First-principles data

| Formula | Case | Functional | Remark | Harmonic ν(O-H) [cm-1] | d(O–H) [angstrom] | Bader charge on H [e] |
|---|---|---|---|---|---|---|
| interstitial hydrogen in amorphous indium niobium oxide (In:Nb = 5:1) | charge +1, as a hydroxyl whose O is bonded to In at 2.14 Å, In at 2.19 Å, In at 2.49 Å, with the next O 2.12 Å from H | r2SCAN | a learned potential made the glass; this method's wavenumbers just missed their lab check | 3674 | 0.970 | 0.60 |